Calculated properties

Crystal	Symmetry	Theory	Result
SrSi4As2	Cmmm	HSE06	calculated band gap 0.00 eV
TiFe2C (titanium iron carbide)	P4/nmm, no. 129	r²SCAN+rVV10	net magnetic moment 1.27 μB per atom
FeCl3	R-3c	r²SCAN+U+rVV10 fit to orders, mean field	mean-field Néel temperature by the fit to orders 477 K
TlSe-type thallium indium sulfide	-	HSE06	net magnetic moment 0.00 μB per atom